First-principles data

A (110) film of Ni-Au-Sn compound Ni2AuSn (approximately 9 Å thick, with Bi on the outermost Sn sites) was studied in LDA (VWN), where its density of states within about 0.2 eV of the Fermi level equals 0.622 states/eV per atom.
A (100) film of Pd-Ni compound PdNi5 (thickness ≈ 8 Å, indexed as {110} in the underlying cubic cell, Mn substituted for the outermost Ni) was studied in DFT-PBEsol, where its density of states within about 0.2 eV of the Fermi level equals 0.884 states/eV per atom, its spin polarisation near the Fermi level equals -52.91 % and its largest spin moment on one atom equals 3.611 μB.
A sheet of rhombohedral PdPtSTe (R3m) (layer count 1) was studied in optB88-vdW, where its density of states within about 0.2 eV of the Fermi level equals 0.681 states/eV per atom.
A (010)-oriented surface of orthorhombic TiNiSi (t_film = 5.4 Å) was studied in DFT (LDA), where its density of states within about 0.2 eV of the Fermi level equals 1.317 states/eV per atom.
A (010)-oriented surface of orthorhombic Nb-W-Mo compound Nb2WMo (Cmm2) (t_film = 4.6 Å) was studied in DFT-PBE, where its density of states within about 0.2 eV of the Fermi level equals 1.253 states/eV per atom.
Within DFT-PBEsol, a (11-20)-oriented surface of hexagonal Li-Mg compound Li5Mg (P-6m2) (t_film = 9.2 Å) is found to have a density of states within about 0.2 eV of the Fermi level of 0.568 states/eV per atom.
Within DFT-PBE, LiFeAs (P4/nmm) (remark: doubtful) is found to have a density of states within about 0.2 eV of the Fermi level of 0.657 states/eV per atom.
A (110)-oriented surface of orthorhombic Fe2CoNiB2 (iron cobalt nickel boride) (Fmm2) (t_film = 5.3 Å) was studied in DFT-r2SCAN, where its density of states within about 0.2 eV of the Fermi level equals 0.535 states/eV per atom, its spin polarisation near the Fermi level equals -48.03 % and its largest spin moment on one atom equals 2.845 μB.
A (11-20)-oriented surface of rhombohedral Ru-Cu-Al compound RuCuAl4 (R-3m) (t_film = 6.1 Å) was studied in DFT-PBE, where its density of states within about 0.2 eV of the Fermi level equals 0.628 states/eV per atom.
tetragonal Ag-Cu-Zn compound AgCuZn2 (P4/mmm) was studied in DFT-PBE, where its density of states within about 0.2 eV of the Fermi level equals 0.255 states/eV per atom, its mean Fermi velocity equals 11.97 10⁵ m/s, its shear modulus (Hill average) equals 27.75 GPa, its Young's modulus (Hill average) equals 76.27 GPa, its elastic constant C11 equals 113.4 GPa and its elastic constant C12 equals 94.96 GPa.
Within DFT-PBEsol, the (10-11) surface of Sn4As3 (R-3m) (7.0 Å film) (remark: doubtful) is found to have a density of states within about 0.2 eV of the Fermi level of 0.283 states/eV per atom.
Within DFT-PBE, the (100) surface of HfZrSi2 (P21/m) (10.6 Å film) is found to have a density of states within about 0.2 eV of the Fermi level of 0.519 states/eV per atom.
Within DFT-PBEsol, a (010)-oriented surface of orthorhombic Ta-W-Mo compound Ta2WMo2 (Fmmm) (t_film = 6.8 Å) is found to have a density of states within about 0.2 eV of the Fermi level of 0.989 states/eV per atom.
Within DFT-PBE, a (0001) film of Cu (approximately 14 Å thick, with Co on the outermost Cu sites) is found to have a density of states within about 0.2 eV of the Fermi level of 0.730 states/eV per atom, a spin polarisation near the Fermi level of -55.77 % and a largest spin moment on one atom of 1.770 μB.
Within DFT-PBE, rhombohedral Pt-Cu compound Pt2Cu3 (R-3m) is found to have a density of states within about 0.2 eV of the Fermi level of 0.450 states/eV per atom.
V2NbTa2C5 (Immm) was studied in rev-vdW-DF2, where its density of states within about 0.2 eV of the Fermi level equals 0.461 states/eV per atom.